First-principles data

We ran PET-OMAD-S (machine-learned potential) on C2 Hf1 N1 Zr2 (space group P-3m1) (remark: without LO-TO splitting) and found that its highest Γ-point phonon frequency is 637 cm-1.
We ran DFT-LDA on AgAlSnS4 (space group I-4) (+0.8% biaxial strain in the (001) plane) and found that its atomic volume is 22.4 A^3/atom.
When As1 Cd4 P2 Rb1 (space group R-3m) is calculated with HSE, the calculated lowest direct bandgap is 0.488 eV.
We ran r²SCAN on Cl1 N2 Sr2 (space group C2/c) (-2% (001) biaxial strain) and found that its atomic volume is 19.4 A^3/atom.